First-principles data

| formula | system | theory | remark | isotropic ³¹P hyperfine coupling a [MHz] | axial ³¹P hyperfine coupling b (A∥ = a + 2b) [MHz] |
|---|---|---|---|---|---|
| zincblende gallium phosphide | Si–Te complex (SiGa–TeP), charge +1, spin 1/2, about C3v symmetry, nucleus: P with 4 Ga at 2.36 Å, 5.52 Å from the atom with the most spin, mean of 3 alike | PBEsol on HSE06 geometries | this charge is never the stable one; the isotropic part lacks core polarization; in a test radical the isotropic part was over 25% off the all-electron value | 49.4 | 3.03 |
| zincblende indium phosphide | Ga incorporated on the P sublattice (GaP), charge -1, spin 1/2, about C1 symmetry, nucleus: P with 4 In at 2.56 to 2.58 Å, 4.21 Å from the atom with the most spin | DFT-HSE06 | the isotropic part lacks core polarization | 81.5 | 22.1 |